DFT results

a-Si0.6Mg0.4O1.6/4H-SiC gate stack by r2SCAN (remark: a learned potential made the glass) -> density ρ of the insulating film 2.463 g/cm^3, optical permittivity of the dielectric 2.311
ZrS2(0001) [P-3m1]/MoTe2(0001) [P6_3/mmc] by r2SCAN+rVV10 -> ideal work of separation 0.37 J/m2, shortest nearest-neighbor distance across the interface 3.71 Å, dipole potential step across the interface 0.79 eV
Ta2O5(110) [C2/c]/BP(110) [F-43m] by r2SCAN+rVV10 -> ideal work of separation 0.80 J/m2, shortest nearest-neighbor distance across the interface 1.48 Å, dipole potential step across the interface -1.29 eV
junction between Al0.3125Ga0.6875As0.4375Sb0.5625 and GaAs0.875Sb0.125 on GaAs0.875Sb0.125(001) by HSE06 with spin–orbit coupling -> barrier height for electrons going from the first layer to the second layer -0.441 eV, barrier height for holes going from the first layer to the second layer 0.363 eV, calculated band gap of the first layer 1.072 eV, calculated band gap of the second layer 0.993 eV
MoN on ZnO(000-1) by r2SCAN with HSE06 band edges (remark: this method failed its lab check) -> n-type SBH 0.60 eV, p-type SBH 1.90 eV
crystalline Nb3ScC4 on amorphous HfO2 by r2SCAN (remark: a learned potential made the glass; this method failed its lab check) -> metal gate effective work function 4.266 eV
Fm-3m BaF2(110) on F-43m DyNiSb(110) by r2SCAN+rVV10 with HSE06 band edges (remark: 4f levels left out) -> barrier height for holes going from the film to the substrate -5.72 eV, barrier height for electrons going from the substrate to the film 2.68 eV
Si(001)–ScCo interface by r2SCAN with HSE06 band edges (remark: this method failed its lab check) -> n-type SBH 0.18 eV, p-type SBH 0.94 eV
Ag(100) [Fm-3m] on SiC2N4(100) [Pn-3m] by r2SCAN+rVV10 with HSE06 band edges (remark: this method failed a lab check: a barrier's change between two metals on one substrate) -> n-type SBH 3.34 eV, p-type SBH 2.22 eV
Pt on Ga2AsSb(001) by r2SCAN -> specific interfacial energy -0.98 J/m2
BaTe(100) [Fm-3m]/AgTaF6(001) [P4_2/mcm] by r2SCAN+rVV10 -> ideal work of separation 0.78 J/m2, shortest nearest-neighbor distance across the interface 2.58 Å, dipole potential step across the interface -0.14 eV
R-3m RbNdS2(10-14) on F-43m AlSb(110) by r2SCAN+rVV10 with HSE06 band edges (remark: 4f levels left out) -> barrier height for holes going from the film to the substrate -1.64 eV, barrier height for electrons going from the substrate to the film -0.12 eV
Ag(111) coating on Ca-terminated CaSnO3(010) by r2SCAN+rVV10 with HSE06 band edges -> n-type SBH 1.06 eV
Pd(001) contact on GaAs(001) with Ga replaced by Ge at the interface, 1.56×10¹⁴/cm² by HSE06 (remark: an idealized interface; the same calculation in r2SCAN failed its lab check on Si and Ge) -> n-type SBH 0.74 eV, Schottky barrier height to p-type material, φ_Bp 0.61 eV
NbB on Si(111) by r2SCAN with HSE06 band edges (remark: this method failed its lab check) -> n-type SBH 0.39 eV, p-type SBH 0.73 eV
junction between In0.0625Al0.9375As0.25Sb0.75 and ZnS0.125Te0.875 on ZnS0.125Te0.875(110) by HSE06 with spin–orbit coupling (remark: this method failed a lab check: barrier for electrons) -> barrier height for electrons going from the first layer to the second layer 0.140 eV
Rb2O(111) [Fm-3m]/ZnSiAs2(110) [I-42d] by r2SCAN+rVV10 -> ideal work of separation 0.41 J/m2, shortest nearest-neighbor distance across the interface 3.43 Å, dipole potential step across the interface -2.83 eV
AlInP2(112) [P-4m2] [zincblende (110)]/MgGeN2(010) [Pna2_1] interface by r2SCAN+rVV10 with HSE06 band edges -> barrier height for holes going from the film to the substrate 1.42 eV, barrier height for electrons going from the substrate to the film -0.56 eV
LiNbO2(0001) [P6_3/mmc]/TeO2(101) [P4_12_12] interface by r2SCAN+rVV10 with HSE06 band edges -> barrier height for holes going from the film to the substrate 3.52 eV, barrier height for electrons going from the substrate to the film 1.76 eV
6H SiC(0001)B/MoTe2(0001) [P6_3/mmc] by r2SCAN+rVV10 -> ideal work of separation 0.70 J/m2, shortest nearest-neighbor distance across the interface 2.64 Å, dipole potential step across the interface 0.62 eV
a-Si0.9B0.1O1.95/WSe2 monolayer gate stack by r2SCAN with hybrid band edges (remark: a learned potential made the glass; this method failed its lab check) -> CBO (insulator minus the semiconductor) 2.631 eV, VBO (barrier for holes from the semiconductor into the insulator) 5.627 eV
crystalline Nb3ZrN4 in contact with a-HfO2 by r2SCAN with HSE06 band edges (remark: a learned potential made the glass; doubtful) -> p-type SBH 4.376 eV
LaOCl(001) [P4/nmm]/Mg2NF(001) [I4_1/amd] interface by r2SCAN+rVV10 with HSE06 band edges -> barrier height for holes going from the film to the substrate -2.20 eV, barrier height for electrons going from the substrate to the film -0.27 eV
BeSe(110) [F-43m]/RbGeI3(110) [Pm-3m] interface by r2SCAN+rVV10 with HSE06 band edges -> barrier height for holes going from the film to the substrate -1.29 eV, barrier height for electrons going from the substrate to the film 1.68 eV